[BEEF-vdW] TiCo₃, (0001)-oriented slab, about 8 Å thick, with Ta for the outermost Ti: electronic DOS in a window of about ±0.2 eV centered on the Fermi energy = 0.793 states/eV per atom, spin polarization near EF = -71.28 %, highest spin moment of any atom = 1.207 μB
[PBEsol] Pd₆AuZn₂ (Fmmm), (0 0 1) facet, 12.0 Å film: electronic DOS in a window of about ±0.2 eV centered on the Fermi energy = 0.698 states/eV per atom
[HSE06] YHf₂N₃ (P3̄m1), (112̄0) facet, 9.7 Å film: electronic DOS in a window of about ±0.2 eV centered on the Fermi energy = 0.244 states/eV per atom
[r2SCAN] SrCaPtAl (R3m), (112̄0) facet, 6.5 Å film (remark: doubtful): electronic DOS in a window of about ±0.2 eV centered on the Fermi energy = 0.815 states/eV per atom
[r2SCAN] Ta₅RhPt₄ (P4/mmm), (1 0 1) facet, 8.3 Å film: electronic DOS in a window of about ±0.2 eV centered on the Fermi energy = 0.891 states/eV per atom
[HISS] ScZr2Zn6, (10-10) film, about 13 Å thick ({11-20} on the underlying hexagonal axes), with Li for the outermost Zn: electronic DOS in a window of about ±0.2 eV centered on the Fermi energy = 0.734 states/eV per atom
[PBEsol+SOC] GdScSi (I4/mmm), (1 0 0) facet, 8.3 Å film: electronic DOS in a window of about ±0.2 eV centered on the Fermi energy = 1.415 states/eV per atom, highest spin moment of any atom = 6.928 μB, maximum magnitude of the site-projected orbital moment = 0.113 μB
[HSE06+D3(BJ)] TaMoS₂Se₂ (P2/m), atomically thin sheet, 2 layers: electronic DOS in a window of about ±0.2 eV centered on the Fermi energy = 0.323 states/eV per atom